| compound | symmetry | system | method | remark | calculated band gap [eV] | measured |
|---|---|---|---|---|---|---|
| 4H-SiC | P63mc | at 4 GPa | PBE0@PBE | - | 3.81 | SiC (4H, P63mc) at ambient pressure: band gap 3.26 eV (below 5 K) |
| Nb1 O10 Ta2 V1 | No. 6 | (100) in-plane biaxial strain of +2% | GLLB-SC | - | 2.67 | - |
| Ge1 Sn5 | No. 22 | (001) in-plane biaxial strain of -1% | PBE | - | 0.00 | - |
| Hf1 O4 Sn1 | No. 14 | - | LDA | - | 2.54 | - |
| Ag2 Nb1 O6 Ta1 | No. 146 | (0001) biaxial strain, ε_∥ = +3%, ε_⊥ = 0 | HSE06 | - | 3.70 | - |
| orthorhombic perovskite barium metaplumbate | - | - | PBE | - | 0.20 | - |
| Hf2 O6 Rb1 Y1 | No. 123 | - | HSE06@PBE | - | 4.83 | - |
| GeIn3SbSe7 | P3m1 | on the lattice of GeBi3SbSe7 | r²SCAN | - | 0.48 | - |
| Al1 Ga2 In1 O6 | No. 146 | -2.25% strain along [1-100], no Poisson relaxation | LDA | - | 3.08 | - |
| N3 Sc2 Y1 | No. 164 | -0.8% uniaxial strain parallel to [1-100] | HSE06 | doubtful: the step to a band edge, which was taken from another method's bands, may not hold here | 0.90 | - |
| zinc-blende CdTe | F-43m | - | MS2 | - | 0.88 | band gap 1.56 eV (zincblende, 300 K) |
| Cd4SSeTe2 | P3m1 | -2% uniaxial strain along [0001] | HSE06 | - | 0.83 | - |
| SrLaGaO4 (strontium lanthanum gallate) | No. 107 | (110) in-plane biaxial strain of +1.5% | HSE06@PBE | doubtful: the step to a band edge, which was taken from another method's bands, may not hold here | 5.29 | - |
| Mo1 Nb1 S1 Se3 | No. 156 | +2% strain along [1-100], no Poisson relaxation | GFN1-xTB (tight binding) | - | 0.00 | - |
| Ag5 Sn2 Zr1 | No. 25 | (100) in-plane biaxial strain of -2% | PBEsol | - | 0.00 | - |
| Al2 In1 N4 Sc1 | No. 156 | (10-10) in-plane biaxial strain of -1% | GW (G0W0@PBE) | - | 2.56 | - |